## Mn diffusion along the Σ9 (111)/(-1-15)[1-10] asymmetric tilt grain boundary in fcc Cu
RPBE results
remark: the same calculation in r2SCAN missed its lab check
substitutional manganese energy relative to the most stable manganese state there: 0.00 eV